Simulation summary

Compound  Space group  Case  Functional  Computed smallest direct gap [eV]
PbSnO2  -  2D slab, +1% uniaxial strain in its plane, at right angles to a shortest lattice vector  MS2  2.681
Sc3InAlN5  Cm  +3.6% biaxial strain in the (100) plane  r2SCAN  1.602
HfSn3O8  P-42m  at 4 GPa  HSE06@PBE  3.524
indium(II) telluride (InTe)  -  2D slab, on the lattice of InSe  PBE  1.624